Calculated properties

Ca2ErUO6 (space group R3) by r2SCAN+U -> volume per atom 14 Å3/atom
MnAg8Se6 (space group Pmn21, orthorhombic) by r2SCAN meta-GGA -> volume per atom 22 Å3/atom